formula	space group	case	method	remark	formation energy relative to that of off-center Cl on Li's site [eV]
Al3Li	Pm-3m, no. 221	Cl at a vacancy of Al near Al on Li's site	GGA-PBEsol	not checked against measurements; may not be converged with the cell's size	-0.81